DFT results

## Ca2NBr (R-3m)
G0W0 from r2SCAN results
lowest direct QP gap from one-shot GW starting from r2SCAN: 4.12 eV
direct QP gap minus fundamental QP gap (G_0W_0 from r2SCAN): 0.00 eV

## Rb2ZrOS2 (Cmcm)
r2SCAN+rVV10 results
net spin moment: 0.00 Bohr magnetons per atom

## TlBCl4 (I4_1/a)
DFT-r2SCAN results
net spin moment: 0.00 Bohr magnetons per atom

## Rb3Cl2 (P-3m1)
PBE, from the Fermi surface results
⟨ωp⟩: 1.85 eV

## Bi2HgSe2Cl4 (P2_1/c)
DFT-r2SCAN results
mass density: 6.21 g/cc
E_compound − E_competing phases: -5 meV atom⁻¹
cohesion energy: 2.55 eV/atom

## SrMg3Ga (P4/nmm), wavelength: 300, thickness: 10
PBEsol, from the optical spectrum results
intraband plasma frequency: 3.48 eV

## Pb2HgO2F2 (C2/m)
DD-r2SCANH with spin-orbit coupling results
excess of the smallest direct bandgap over the fundamental bandgap at the DD-r2SCANH level: 0.32 eV

## BiCuBr (R-3m)
r2SCAN+rVV10 results
theoretical VBM–CBM gap: 0.30 eV